First-principles data

Task: estimate the GGA-PBE result for PtNiSi2(010) surface (Pmc2_1, no. 26) (17.4 Å thick) (remark: doubtful: it includes the strain energy of another functional's geometry).
Answer: surface energy 1.97 J m⁻²

Task: estimate the GGA-PBE result for CuSn4 (Ccce, no. 68).
Answer: average DOS within approximately ±0.2 eV of the Fermi level 0.427 states/eV per atom

Task: estimate the LDA result for AlIn2GaN4 (P-42m, no. 111).
Answer: B_0 170 GPa

Task: estimate the r²SCAN result for the (100) surface of InGaAs2 (Pmn21) (8.3 Å film).
Answer: electron affinity (EA) 3.77 eV